* FeB in Cmcm, orthorhombic, Bi on the Fe site (Bi_{Fe}), 1 in 12: HSE (remark: doubtful) substitution energy 6.73 eV
* H₆AlO₄I in C2/c, monoclinic, Se on the I site (Se_{I}), 1 in 4: r²SCAN substitution energy 2.33 eV
* ordered In₀.₅Ga₀.₂₅Al₀.₂₅As in Pm, monoclinic, O on the As site (O_{As}) (next to 1 Ga and 3 In), 1 in 16: DFT-LDA (remark: doubtful: it includes the strain energy of another functional's geometry) substitution energy -1.83 eV
* VW₃N₄ in Pmm2, orthorhombic, Bi on the W site (Bi_{W}) (site 1 of 3), 1 in 12: DFT-LDA (remark: doubtful: it includes the strain energy of another functional's geometry) substitution energy 5.36 eV